DFT results

α-cristobalite SiO₂(101) surface with 4.9 single silanol groups/nm², reaction O-SiHCl2* + N2O → O-SiCl2(OH)* + N2 (oxidant's insertion; following O-H* + SiHCl3 → O-SiHCl2* + HCl; the grafted Si is bonded to one O of the surface), periodic cell with a 1.63 nm² cross section
functional: r2SCAN+rVV10
remark: charges from the smooth valence density
Bader charge of the reacting Si atom at the transition state: 2.97 e
Bader charge of the reacting H atom at the transition state: -0.40 e
Bader charge of the reacting N atom at the transition state: 0.05 e
Bader charge of the reacting O atom at the transition state: -0.60 e

β-Si3N4(0001) with 6.0 NH2 and 6.0 NH per nm², reaction N-SiH2(NHtBu)* + NH2 → N-SiH(NHtBu)* + NH3 (hydrogen abstraction by a radical; following N-H* + SiH2(NHtBu)2 → N-SiH2(NHtBu)* + tBuNH2; the grafted Si is bonded to one NH of the surface), 1.50 nm² cell
functional: r2SCAN+rVV10
remark: charges from the smooth valence density
Bader charge of the reacting Si atom at the transition state: 2.80 e
Bader charge of the reacting H atom at the transition state: -0.48 e
Bader charge of the reacting N atom at the transition state: -0.94 e